Pd4Ga3Si in R3 / PET-MAD-S 1.6 (machine-learned potential) (remark: without LO-TO splitting) / top zone-centre optical mode: 318 cm^-1